Crystal & Space group & Case & Method & Result \\
\hline
InSiS$_{3}$ & R$\bar{3}$ & temperature: 300 & HSE06+D3 & largest principal value of the lattice thermal conductivity tensor at 300 K (HSE06, phonon BTE) 6.57 W/(m K); average lattice thermal conductivity without isotope scattering at 300 K from the Boltzmann transport equation using HSE06 5.32 W/(m K); 4-phonon scattering normalised by total scattering for heat-transporting modes at 300 K (phonon Boltzmann equation, HSE06 hybrid DFT) 5.9 %; phonon MFP at 50% of cumulative κ$_{L}$ at 300 K from the HSE06 Boltzmann transport equation 92.5 nm; 300 K lattice thermal conductivity (LTC) along a from the Peierls–Boltzmann equation using HSE06 6.57 W/(m K); lattice contribution to the thermal conductivity along b at 300 K (Boltzmann transport, HSE06 hybrid functional) 6.57 W/(m K) \\
BiSb$_{3}$O$_{9}$ & P2$_{1}$/m & - & HSE06 & largest principal value of the lattice thermal conductivity tensor at 300 K (HSE06, phonon BTE) 7.17 W/(m K) \\
CuZn2GaTe4 & I-42m & temperature: 300 & HSE06 & largest principal value of the lattice thermal conductivity tensor at 300 K (HSE06, phonon BTE) 10.98 W/(m K); average lattice thermal conductivity without isotope scattering at 300 K from the Boltzmann transport equation using HSE06 10.85 W/(m K); 4-phonon scattering normalised by total scattering for heat-transporting modes at 300 K (phonon Boltzmann equation, HSE06 hybrid DFT) 15.0 %; phonon MFP at 50% of cumulative κ$_{L}$ at 300 K from the HSE06 Boltzmann transport equation 180.2 nm; 300 K lattice thermal conductivity (LTC) along a from the Peierls–Boltzmann equation using HSE06 10.44 W/(m K); lattice contribution to the thermal conductivity along b at 300 K (Boltzmann transport, HSE06 hybrid functional) 10.44 W/(m K) \\
BaHgO$_{2}$ & R$\bar{3}$m & - & HSE06 & largest principal value of the lattice thermal conductivity tensor at 300 K (HSE06, phonon BTE) 9.89 W/(m K) \\
iron diboride (FeB$_{2}$) & Pnma & temperature: 300 & HSE06 & largest principal value of the lattice thermal conductivity tensor at 300 K (HSE06, phonon BTE) 57.29 W/(m K); average lattice thermal conductivity without isotope scattering at 300 K from the Boltzmann transport equation using HSE06 57.90 W/(m K); 4-phonon scattering normalised by total scattering for heat-transporting modes at 300 K (phonon Boltzmann equation, HSE06 hybrid DFT) 1.8 %; phonon MFP at 50% of cumulative κ$_{L}$ at 300 K from the HSE06 Boltzmann transport equation 78.6 nm; 300 K lattice thermal conductivity (LTC) along a from the Peierls–Boltzmann equation using HSE06 55.05 W/(m K); lattice contribution to the thermal conductivity along b at 300 K (Boltzmann transport, HSE06 hybrid functional) 57.29 W/(m K) \\
BaTiSi3O9 & P-6c2 & temperature: 300 & HSE06 & largest principal value of the lattice thermal conductivity tensor at 300 K (HSE06, phonon BTE) 4.38 W/(m K); average lattice thermal conductivity without isotope scattering at 300 K from the Boltzmann transport equation using HSE06 3.14 W/(m K); 4-phonon scattering normalised by total scattering for heat-transporting modes at 300 K (phonon Boltzmann equation, HSE06 hybrid DFT) 7.0 %; phonon MFP at 50% of cumulative κ$_{L}$ at 300 K from the HSE06 Boltzmann transport equation 6.9 nm; 300 K lattice thermal conductivity (LTC) along a from the Peierls–Boltzmann equation using HSE06 2.45 W/(m K); lattice contribution to the thermal conductivity along b at 300 K (Boltzmann transport, HSE06 hybrid functional) 2.45 W/(m K) \\
orthorhombic calcium titanate & Pnma & - & HSE06 & largest principal value of the lattice thermal conductivity tensor at 300 K (HSE06, phonon BTE) 3.20 W/(m K) \\
AgZnGaTe3 & C2221 & temperature: 300 & HSE06 & largest principal value of the lattice thermal conductivity tensor at 300 K (HSE06, phonon BTE) 3.32 W/(m K); average lattice thermal conductivity without isotope scattering at 300 K from the Boltzmann transport equation using HSE06 3.12 W/(m K); 4-phonon scattering normalised by total scattering for heat-transporting modes at 300 K (phonon Boltzmann equation, HSE06 hybrid DFT) 18.9 %; phonon MFP at 50% of cumulative κ$_{L}$ at 300 K from the HSE06 Boltzmann transport equation 142.9 nm; 300 K lattice thermal conductivity (LTC) along a from the Peierls–Boltzmann equation using HSE06 3.21 W/(m K); lattice contribution to the thermal conductivity along b at 300 K (Boltzmann transport, HSE06 hybrid functional) 2.75 W/(m K) \\